Simulation summary

DFT (r2SCAN) gives orthorhombic CoMnSi (Pnma) a density ρ of 6.55 g/cm3, a signed distance to the hull of all other phases (positive above) of -11 meV atom⁻¹, a cohesive energy of 4.67 eV atom⁻¹ and a density of states at the Fermi energy of 0.21 per eV per atom. DFT (r2SCAN) gives Lu2UO6 (P2/c) a modulus of rigidity (G) of 76 GPa and a Young modulus of 198 GPa. DFT (r2SCAN) gives tetragonal Zn7CaBa8As8F8 (I-4m2) a Debye average elastic wave velocity (v_m) of 2.51 km s⁻¹, a max. P-wave velocity V_P over all directions of 4.31 km s⁻¹, a min. single-crystal sound speed (all directions) of 1.92 km s⁻¹, a longitudinal acoustic impedance of the polycrystalline aggregate of 22.2 MRayl and a Cahill minimum thermal conductivity κ_min at 300 K of 0.57 W/m-K. DFT (r2SCAN) gives monoclinic CdAg2SiS4 (Pc) a density ρ of 4.51 g/cm3 and a cohesive energy of 3.49 eV atom⁻¹.